* ScAlN2, (11-20) thin film, thickness ≈ 8 Å, indexed as {110} in the underlying cubic cell: LAK ionization potential 3.83 eV
* Ti2Se3S, two-dimensional crystal: DFT-PBE mean NN distance 2.502 Å, thickness between the outermost atoms 3.287 Å, cell length a 3.456 Å, unit-cell parameter b 5.979 Å, average bond length from S to its 3 closest atoms 2.436 Å, average bond length from Se to its 3 closest atoms 2.591 Å
* cubic AgSe(110) slab (space group F-43m), thickness t = 12.4 Å: DFT-PBEsol mean NN distance 2.510 Å, slab thickness between the outermost nuclei 10.70 Å, minimum interatomic distance 2.504 Å
* monoclinic TaNbO5 (space group Pm), W substituting for Nb, substituted fraction x = 1/4: optB88-vdW theoretical maximum bandgap in the neighbourhood of the Fermi energy 1.427 eV, theoretical HOMO-LUMO gap 0.000 eV